First-principles data

When HCOO on Ru(10-15) in the presence of preadsorbed EtCp (1.8 ligands/nm²) (surface cell area 1.69 nm²) is calculated with rev-vdW-DF2, the minimum bond length from adsorbed-species oxygen to surface ruthenium is 2.09 Å, the max. O-C bond length (adsorbate) is 1.27 Å and the C–H bond distance in the adsorbate is 1.11 Å.